First-principles data

phonons alone in PBEsol, with the spins held in order, at 300 K gives FeGaRh$_2$ [Fm-3m] a phonon-limited resistivity at 300 K of 6.85 μΩ cm and a phonon-limited mean free path of electrons at 300 K of 45.1 nm.
phonons alone in PBEsol, with the spins held in order, at 300 K gives FeRh$_2$Zn [Fm-3m] a phonon-limited resistivity at 300 K of 7.79 μΩ cm and a phonon-limited mean free path of electrons at 300 K of 21.4 nm.
phonons alone in PBEsol, with the spins held in order, at 300 K gives antiperovskite Fe$_3$NSn a phonon-limited resistivity at 300 K of 132.45 μΩ cm and a phonon-limited mean free path of electrons at 300 K of 1.4 nm.
phonons alone in PBEsol, with the spins held in order, at 300 K gives Fe3Sn [Pm-3m] a phonon-limited resistivity at 300 K of 33.07 μΩ cm and a phonon-limited mean free path of electrons at 300 K of 6.6 nm.